* PbGe2Si5 (Fmm2, orthorhombic): TASK E_onset (α = 10 μm⁻¹) 2.281 eV, spectral reflectance at 589 nm 39.78 %, index of refraction n for 589 nm light 4.410, optical constant k at λ = 589 nm 0.152, index of refraction n for 193 nm light 1.136, optical constant k at λ = 193 nm 2.740
* Al6As5N (P31m): DFT-HSE06 E_onset (α = 10 μm⁻¹) 3.409 eV, spectral reflectance at 589 nm 26.43 %, index of refraction n for 589 nm light 3.116, optical constant k at λ = 589 nm 0.025, index of refraction n for 193 nm light 1.917, optical constant k at λ = 193 nm 2.689
* Ca3SeC3 (P-6m2, hexagonal): DFT-HSE06 E_onset (α = 10 μm⁻¹) 2.773 eV, spectral reflectance at 589 nm 19.13 %, index of refraction n for 589 nm light 2.555, optical constant k at λ = 589 nm 0.000, index of refraction n for 193 nm light 2.458, optical constant k at λ = 193 nm 1.196
* NbGaSrO5 (C2/c, monoclinic): DD-RSH-CAM E_onset (α = 10 μm⁻¹) 6.520 eV, spectral reflectance at 589 nm 9.683 %, index of refraction n for 589 nm light 1.903, optical constant k at λ = 589 nm 0.000, index of refraction n for 193 nm light 2.686, optical constant k at λ = 193 nm 0.082
* Sc4Si3GeO14 (R-3m, rhombohedral): r2SCAN0 E_onset (α = 10 μm⁻¹) 7.477 eV, spectral reflectance at 589 nm 9.436 %, index of refraction n for 589 nm light 1.887, optical constant k at λ = 589 nm 0.000, index of refraction n for 193 nm light 2.195, optical constant k at λ = 193 nm 0.000
* Sn3PbSe2Te2 (Imm2): DFT-r2SCAN E_onset (α = 10 μm⁻¹) 0.945 eV, spectral reflectance at 589 nm 60.96 %, index of refraction n for 589 nm light 4.733, optical constant k at λ = 589 nm 3.953, index of refraction n for 193 nm light 1.278, optical constant k at λ = 193 nm 1.603
* TiLi2K2S4 (P1, triclinic): DFT-PBEsol E_onset (α = 10 μm⁻¹) 2.445 eV, spectral reflectance at 589 nm 20.07 %, index of refraction n for 589 nm light 2.581, optical constant k at λ = 589 nm 0.304, index of refraction n for 193 nm light 1.689, optical constant k at λ = 193 nm 1.221
* IrRhP4 (Pc): DFT-r2SCAN E_onset (α = 10 μm⁻¹) 1.633 eV, spectral reflectance at 589 nm 44.32 %, index of refraction n for 589 nm light 4.768, optical constant k at λ = 589 nm 0.991, index of refraction n for 193 nm light 1.959, optical constant k at λ = 193 nm 2.440
* MgCa2TeS2 (Immm, orthorhombic): r2SCAN+D3(BJ) E_onset (α = 10 μm⁻¹) 3.544 eV, spectral reflectance at 589 nm 19.16 %, index of refraction n for 589 nm light 2.557, optical constant k at λ = 589 nm 0.000, index of refraction n for 193 nm light 2.509, optical constant k at λ = 193 nm 1.852
* lakargiite (ZrCaO3): DD-r2SCANH E_onset (α = 10 μm⁻¹) 6.772 eV, spectral reflectance at 589 nm 10.30 %, index of refraction n for 589 nm light 1.946, optical constant k at λ = 589 nm 0.000, index of refraction n for 193 nm light 2.483, optical constant k at λ = 193 nm 0.002 [measured: refractive index 2.05 (orthorhombic perovskite, at 589 nm, least principal value)]
* TiBaAs2O8 (P-3, trigonal): DFT-r2SCAN E_onset (α = 10 μm⁻¹) 3.802 eV, spectral reflectance at 589 nm 11.54 %, index of refraction n for 589 nm light 2.029, optical constant k at λ = 589 nm 0.000, index of refraction n for 193 nm light 2.178, optical constant k at λ = 193 nm 0.771
* Cd2GeSe4 (Fmm2, orthorhombic): DFT-PBEsol E_onset (α = 10 μm⁻¹) 2.223 eV, spectral reflectance at 589 nm 29.57 %, index of refraction n for 589 nm light 3.351, optical constant k at λ = 589 nm 0.316, index of refraction n for 193 nm light 1.939, optical constant k at λ = 193 nm 2.023
* MgAs3P (Pc, monoclinic): r2SCANh E_onset (α = 10 μm⁻¹) 2.232 eV, spectral reflectance at 589 nm 34.16 %, index of refraction n for 589 nm light 3.782, optical constant k at λ = 589 nm 0.330, index of refraction n for 193 nm light 1.917, optical constant k at λ = 193 nm 2.745
* MgTeMoO6 (P21212, orthorhombic): DD-r2SCANH E_onset (α = 10 μm⁻¹) 4.996 eV, spectral reflectance at 589 nm 12.42 %, index of refraction n for 589 nm light 2.088, optical constant k at λ = 589 nm 0.000, index of refraction n for 193 nm light 2.466, optical constant k at λ = 193 nm 0.751
* Zn8Hg2S2Te5Se3 (C2, monoclinic): CAM-B3LYP E_onset (α = 10 μm⁻¹) 4.752 eV, spectral reflectance at 589 nm 15.68 %, index of refraction n for 589 nm light 2.311, optical constant k at λ = 589 nm 0.000, index of refraction n for 193 nm light 2.914, optical constant k at λ = 193 nm 0.842
* CdLiAgSiSe3S (P1, triclinic): DFT-r2SCAN E_onset (α = 10 μm⁻¹) 2.992 eV, spectral reflectance at 589 nm 21.41 %, index of refraction n for 589 nm light 2.720, optical constant k at λ = 589 nm 0.086, index of refraction n for 193 nm light 2.271, optical constant k at λ = 193 nm 1.394